- gallium phosphide (GaP), Bi(Ga) defect: HSE06 distance from the Bi atom to its nearest neighbour, P (charge +2) 2.56 Å, displacement of the Bi atom from the lattice site (charge +2) 0.06 Å, distance from the Bi atom to its nearest neighbour, P (charge +1) 2.60 Å, displacement of the Bi atom from the lattice site (charge +1) 0.01 Å, distance from the Bi atom to its nearest neighbour, P (charge 0) 2.64 Å, displacement of the Bi atom from the lattice site (charge 0) 0.30 Å